Calculated properties

## tetragonal GaFeAg₂Te₄ (P4̄m2)
r2SCAN+rVV10 results
volume: 29.5 Å³ per atom